{"formula": "monoclinic RbO₂Cl", "sg": "C2/c, #15", "xc": "hybrid DFT (HSE06)", "volume [A^3/atom]": 25}
{"formula": "Cs2RuZnC6N6", "sg": "Fm-3m", "xc": "hybrid DFT (HSE06)", "cell length a [Å]": 10.65, "calculated density [g/cc]": 3.238, "average nearest-neighbor distance ⟨dNN⟩ [Å]": 1.610}
{"formula": "MgTl2SiSe4", "sg": "I-42m", "case": "+2% biaxial strain in the (001) plane", "xc": "DFT (PBEsol)", "E(ε) − E(0) [meV per atom]": 3.557, "average in-plane stress (σxx + σyy)/2 (tensile > 0) [GPa]": 1.074}
{"formula": "orthorhombic ZnGeO₃", "sg": "Amm2, #38", "xc": "hybrid DFT (HSE06)", "computed lowest direct band-gap energy E_dir [eV]": 3.293}
{"formula": "D019 Mn₃Sn", "xc": "hybrid DFT (HSE06)", "remark": "without LO-TO splitting", "highest-frequency Γ mode without LO–TO splitting [cm⁻¹]": 217}
{"formula": "monoclinic ordered PbGe₀.₅Si₀.₅O₄", "sg": "C2/m, #12", "xc": "MACE-MPA-0 (machine-learned potential)", "remark": "without LO-TO splitting", "highest-frequency Γ mode without LO–TO splitting [cm⁻¹]": 681}
{"formula": "monoclinic HfSnS₂Se₂", "sg": "Cm, #8", "case": "under uniaxial strain of -1.5% in the [001] direction", "xc": "r2SCAN+D3(BJ)", "E(ε) − E(0) [meV per atom]": 1.633, "uniaxial stress (tension positive) [GPa]": -1.470}
{"formula": "GaPV2O8", "sg": "C2/m", "case": "on the lattice of AlGaV2O8", "xc": "DFT (r2SCAN)", "average nearest-neighbor distance ⟨dNN⟩ [Å]": 1.718, "average nearest-neighbor distance at the 6-coordinate P site [Å]": 1.728}
{"formula": "tetragonal Ta₃MnRh₄", "sg": "I4/mmm, #139", "xc": "MS1", "volume [A^3/atom]": 15}
{"formula": "orthorhombic Hf₂Zr₂CN₃", "sg": "Pmm2, #25", "case": "constrained to the Hf₂Ti₂CN₃ lattice", "xc": "LAK", "D(E) averaged from about 0.2 eV below to about 0.2 eV above EF [states/eV per atom]": 0.263}
{"formula": "trigonal CsGeSb", "sg": "P3m1, #156", "xc": "DFT (PBEsol)", "remark": "doubtful", "mean high-frequency relative permittivity": 22.72, "directionally averaged long-wavelength refractive index": 4.767}
{"formula": "orthorhombic ordered Hf₀.₅Ti₁.₅CN", "sg": "Pmmm, #47", "xc": "optB86b-vdW", "D(E) averaged from about 0.2 eV below to about 0.2 eV above EF [states/eV per atom]": 0.295}